L12 YIn3; PBEsol + Boltzmann transport (remark: the same calculation in r2SCAN missed its lab check); phonon contribution to the electrical resistivity at 295 K: 12.6 micro-ohm cm; phonon contribution to the electrical resistivity at 373 K: 15.8 micro-ohm cm; phonon contribution to the electrical resistivity at 673 K: 27.9 micro-ohm cm
NiAs-type nickel bismuthide; PBEsol + Boltzmann transport with electron-phonon scattering (remark: the same calculation in r2SCAN missed its lab check); phonon-limited electrical resistivity along a at 295 K: 8.43 micro-ohm cm; electrical resistivity due to phonon scattering at 295 K, current along c: 12.2 micro-ohm cm; 295 K lattice-scattering resistivity ρph (harmonic mean over the three principal axes): 9.39 micro-ohm cm; phonon-limited electron mean free path at 295 K, calculated as ρλ divided by the phonon-limited resistivity: 9.27 nm
ScRh3 [Pm-3m]; r2SCAN with spin–orbit coupling + Boltzmann transport (remark: the same calculation in r2SCAN missed its lab check); phonon contribution to the electrical resistivity at 295 K: 15.3 micro-ohm cm; phonon contribution to the electrical resistivity at 373 K: 19.4 micro-ohm cm; phonon contribution to the electrical resistivity at 673 K: 34.3 micro-ohm cm
S-phase Al2CuMg; RPBE + Boltzmann transport (remark: the same calculation in r2SCAN missed its lab check); phonon-limited electrical resistivity along a at 295 K: 5.93 micro-ohm cm; electrical resistivity due to phonon scattering at 295 K, current along b: 9.12 micro-ohm cm; electrical resistivity due to phonon scattering at 295 K, current along c: 5.50 micro-ohm cm; ρph,avg at 295 K (average over directions): 6.52 micro-ohm cm
copper; PBEsol + Boltzmann transport; phonon contribution to the electrical resistivity at 295 K: 1.62 micro-ohm cm; phonon contribution to the electrical resistivity at 373 K: 2.09 micro-ohm cm; phonon contribution to the electrical resistivity at 673 K: 3.88 micro-ohm cm
purple plague (AuAl2) [Fm-3m]; r2SCAN + Boltzmann transport (remark: this method missed its lab check); phonon contribution to the electrical resistivity at 295 K: 5.92 micro-ohm cm; phonon contribution to the electrical resistivity at 373 K: 7.75 micro-ohm cm; phonon contribution to the electrical resistivity at 673 K: 14.6 micro-ohm cm
rock-salt LuS [Fm-3m]; r2SCAN with spin–orbit coupling + Boltzmann transport (remark: the same calculation in r2SCAN missed its lab check; the phonons aren't converged; the mean free path is too short for Boltzmann transport to be reliable); phonon contribution to the electrical resistivity at 295 K: 27.8 micro-ohm cm; phonon contribution to the electrical resistivity at 373 K: 35.3 micro-ohm cm; phonon contribution to the electrical resistivity at 673 K: 62.7 micro-ohm cm
Heusler AgAuZn2; r2SCAN + Boltzmann transport (remark: this method missed its lab check); phonon contribution to the electrical resistivity at 295 K: 6.49 micro-ohm cm; phonon contribution to the electrical resistivity at 373 K: 8.24 micro-ohm cm; phonon contribution to the electrical resistivity at 673 K: 15.0 micro-ohm cm
Ru2Si [Pnma]; RPBE + Boltzmann transport (remark: the same calculation in r2SCAN missed its lab check; the mean free path is too short for Boltzmann transport to be reliable); phonon-limited electrical resistivity along a at 295 K: 60.3 micro-ohm cm; electrical resistivity due to phonon scattering at 295 K, current along b: 28.7 micro-ohm cm; electrical resistivity due to phonon scattering at 295 K, current along c: 51.0 micro-ohm cm; ρph,avg at 295 K (average over directions): 42.2 micro-ohm cm
Hf2Zn [I4/mmm]; r2SCAN + Boltzmann transport with electron-phonon scattering (remark: this method missed its lab check); phonon-limited electrical resistivity along a at 295 K: 26.9 micro-ohm cm; electrical resistivity due to phonon scattering at 295 K, current along c: 49.5 micro-ohm cm; 295 K lattice-scattering resistivity ρph (harmonic mean over the three principal axes): 31.7 micro-ohm cm; phonon-limited electron mean free path at 295 K, calculated as ρλ divided by the phonon-limited resistivity: 4.04 nm
CsCl-type HfRu; RPBE + Boltzmann transport with electron-phonon scattering (remark: the same calculation in r2SCAN missed its lab check); phonon contribution to the electrical resistivity at 295 K: 6.21 micro-ohm cm; phonon-limited electron mean free path at 295 K, calculated as ρλ divided by the phonon-limited resistivity: 39.2 nm
AuCu3-type ScIn3 [Pm-3m]; r2SCAN + Boltzmann transport with electron-phonon scattering (remark: this method missed its lab check); phonon contribution to the electrical resistivity at 295 K: 15.0 micro-ohm cm; phonon-limited electron mean free path at 295 K, calculated as ρλ divided by the phonon-limited resistivity: 7.39 nm